Calculated properties

Crystal  Space group  Functional  Remark  Result
α-yttrium sulfofluoride  P4/nmm, No. 129  r2SCAN with spin–orbit coupling  -  undoped electrical conductivity over relaxation time at 900 K 0.00016 ×10¹⁸ per Ω m s
BiSb3Te6  R3m  HSE06 with spin–orbit coupling  -  undoped electrical conductivity over relaxation time at 300 K 0.19 ×10¹⁸ per Ω m s; undoped electrical conductivity over relaxation time at 600 K 1.6 ×10¹⁸ per Ω m s; undoped electrical conductivity over relaxation time at 900 K 3.8 ×10¹⁸ per Ω m s
Zn₂Ge₂As₃P  C2, No. 5  r2SCAN with spin–orbit coupling  The undoped crystal's own electrons and holes change the coefficient by 10 μV/K or more up to 10¹⁸ per cm³ at 900 K, and the second set's often at heavier doping and lower temperature too. Those values hang on the gap, and on giving electrons and holes the same relaxation time. r2SCAN usually makes a gap too narrow. HSE06 gives these bands a gap of 1.30 eV  undoped electrical conductivity over relaxation time at 600 K 0.00076 ×10¹⁸ per Ω m s; undoped electrical conductivity over relaxation time at 900 K 0.030 ×10¹⁸ per Ω m s
SrAg₂O₂  I4₁/amd, No. 141  r2SCAN with spin–orbit coupling  -  intrinsic a-axis conductivity normalised by the relaxation time τ at 900 K 0.00011 ×10¹⁸ per Ω m s; conductivity-to-relaxation-time ratio (undoped, c direction, 900 K) 0.00029 ×10¹⁸ per Ω m s
CrP₂ (chromium diphosphide)  C2/m, No. 12  HSE06 with spin–orbit coupling  -  relaxation-time-normalized electrical conductivity of the undoped crystal along its most conductive axis at 300 K 140 ×10¹⁸ per Ω m s; relaxation-time-normalized electrical conductivity of the undoped crystal along its most conductive axis at 600 K 140 ×10¹⁸ per Ω m s; relaxation-time-normalized electrical conductivity of the undoped crystal along its most conductive axis at 900 K 140 ×10¹⁸ per Ω m s; second-largest eigenvalue of the σ/τ tensor at zero doping and 300 K 52 ×10¹⁸ per Ω m s; second-largest eigenvalue of the σ/τ tensor at zero doping and 600 K 52 ×10¹⁸ per Ω m s; second-largest eigenvalue of the σ/τ tensor at zero doping and 900 K 52 ×10¹⁸ per Ω m s
NbAs (niobium monoarsenide)  I4₁md, No. 109  HSE06 with spin–orbit coupling  -  intrinsic a-axis conductivity normalised by the relaxation time τ at 300 K 21 ×10¹⁸ per Ω m s; intrinsic a-axis conductivity normalised by the relaxation time τ at 600 K 40 ×10¹⁸ per Ω m s; intrinsic a-axis conductivity normalised by the relaxation time τ at 900 K 60 ×10¹⁸ per Ω m s; conductivity-to-relaxation-time ratio (undoped, c direction, 300 K) 5.5 ×10¹⁸ per Ω m s; conductivity-to-relaxation-time ratio (undoped, c direction, 600 K) 12 ×10¹⁸ per Ω m s; conductivity-to-relaxation-time ratio (undoped, c direction, 900 K) 18 ×10¹⁸ per Ω m s
YCuHfS₄  Imma, No. 74  HSE06 with spin–orbit coupling  -  undoped electrical conductivity over relaxation time at 600 K 0.00022 ×10¹⁸ per Ω m s; undoped electrical conductivity over relaxation time at 900 K 0.010 ×10¹⁸ per Ω m s
SrBi₂O₆  P6₃/mcm, No. 193  r2SCAN with spin–orbit coupling  -  undoped electrical conductivity over relaxation time at 900 K 0.00029 ×10¹⁸ per Ω m s
SrYCuSe3  Cmcm  r2SCAN with spin–orbit coupling  -  intrinsic a-axis conductivity normalised by the relaxation time τ at 600 K 2e-05 ×10¹⁸ per Ω m s; intrinsic a-axis conductivity normalised by the relaxation time τ at 900 K 0.0029 ×10¹⁸ per Ω m s; σb/τ (undoped, 600 K) 7.7e-06 ×10¹⁸ per Ω m s; σb/τ (undoped, 900 K) 0.0011 ×10¹⁸ per Ω m s; conductivity-to-relaxation-time ratio (undoped, c direction, 600 K) 9.5e-06 ×10¹⁸ per Ω m s; conductivity-to-relaxation-time ratio (undoped, c direction, 900 K) 0.0013 ×10¹⁸ per Ω m s
Cu₂ZnSiTe₂S₂  C2, No. 5  r2SCAN with spin–orbit coupling  The undoped crystal's own electrons and holes change the coefficient by 10 μV/K or more up to 10¹⁸ per cm³ at 900 K, and the second set's often at heavier doping and lower temperature too. Those values hang on the gap, and on giving electrons and holes the same relaxation time. r2SCAN usually makes a gap too narrow. HSE06 gives these bands a gap of 1.66 eV  undoped electrical conductivity over relaxation time at 600 K 0.00020 ×10¹⁸ per Ω m s; undoped electrical conductivity over relaxation time at 900 K 0.013 ×10¹⁸ per Ω m s
Sr2AgSbO6  P21/c  r2SCAN with spin–orbit coupling  The undoped crystal's own electrons and holes change the coefficient by 10 μV/K or more up to 10¹⁸ per cm³ at 900 K, and the second set's often at heavier doping and lower temperature too. Those values hang on the gap, and on giving electrons and holes the same relaxation time. r2SCAN usually makes a gap too narrow. HSE06 gives these bands a gap of 2.50 eV  undoped electrical conductivity over relaxation time at 900 K 0.0021 ×10¹⁸ per Ω m s
YP₅ (yttrium pentaphosphide)  P2₁/m, No. 11  HSE06 with spin–orbit coupling  -  relaxation-time-normalized electrical conductivity of the undoped crystal along its most conductive axis at 600 K 0.0059 ×10¹⁸ per Ω m s; relaxation-time-normalized electrical conductivity of the undoped crystal along its most conductive axis at 900 K 0.11 ×10¹⁸ per Ω m s; second-largest eigenvalue of the σ/τ tensor at zero doping and 600 K 0.0039 ×10¹⁸ per Ω m s; second-largest eigenvalue of the σ/τ tensor at zero doping and 900 K 0.067 ×10¹⁸ per Ω m s; undoped electrical conductivity over relaxation time along the third principal axis at 600 K 0.0031 ×10¹⁸ per Ω m s; undoped electrical conductivity over relaxation time along the third principal axis at 900 K 0.058 ×10¹⁸ per Ω m s
Ca₃Ga₂As₄  Pnnm, No. 58  HSE06 with spin–orbit coupling  -  undoped electrical conductivity over relaxation time at 600 K 0.0012 ×10¹⁸ per Ω m s; undoped electrical conductivity over relaxation time at 900 K 0.033 ×10¹⁸ per Ω m s
MgSnTe2  R-3m  r2SCAN with spin–orbit coupling  The undoped crystal's own electrons and holes change the coefficient by 10 μV/K or more up to 10¹⁹ per cm³ at 300 K, up to 10²⁰ at 600 K and up to 10²⁰ at 900 K, and the second set's often at heavier doping and lower temperature too. Those values, of which some even have their sign reversed, hang on the overlap, and on giving electrons and holes the same relaxation time. r2SCAN can close a real gap. HSE06 gives these bands no gap  intrinsic a-axis conductivity normalised by the relaxation time τ at 300 K 5.1 ×10¹⁸ per Ω m s; intrinsic a-axis conductivity normalised by the relaxation time τ at 600 K 7.8 ×10¹⁸ per Ω m s; intrinsic a-axis conductivity normalised by the relaxation time τ at 900 K 12 ×10¹⁸ per Ω m s; conductivity-to-relaxation-time ratio (undoped, c direction, 300 K) 6.1 ×10¹⁸ per Ω m s; conductivity-to-relaxation-time ratio (undoped, c direction, 600 K) 9.3 ×10¹⁸ per Ω m s; conductivity-to-relaxation-time ratio (undoped, c direction, 900 K) 14 ×10¹⁸ per Ω m s
Na₂CuP  Cmcm, No. 63  r2SCAN with spin–orbit coupling  The undoped crystal's own electrons and holes change the coefficient by 10 μV/K or more up to 10¹⁹ per cm³ at 900 K, and the second set's often at heavier doping and lower temperature too. Those values hang on the gap, and on giving electrons and holes the same relaxation time. r2SCAN usually makes a gap too narrow. HSE06 gives these bands a gap of 1.31 eV  undoped electrical conductivity over relaxation time at 600 K 0.0024 ×10¹⁸ per Ω m s; undoped electrical conductivity over relaxation time at 900 K 0.072 ×10¹⁸ per Ω m s
Cu2HgSiTe3S  Cm  r2SCAN with spin–orbit coupling  The undoped crystal's own electrons and holes change the coefficient by 10 μV/K or more up to 10¹⁸ per cm³ at 300 K, up to 10¹⁹ at 600 K and up to 10²⁰ at 900 K, and the second set's often at heavier doping and lower temperature too. Those values, of which some even have their sign reversed, hang on the gap, and on giving electrons and holes the same relaxation time. r2SCAN usually makes a gap too narrow. HSE06 gives these bands a gap of 0.70 eV  undoped electrical conductivity over relaxation time at 300 K 0.030 ×10¹⁸ per Ω m s; undoped electrical conductivity over relaxation time at 600 K 0.46 ×10¹⁸ per Ω m s; undoped electrical conductivity over relaxation time at 900 K 1.6 ×10¹⁸ per Ω m s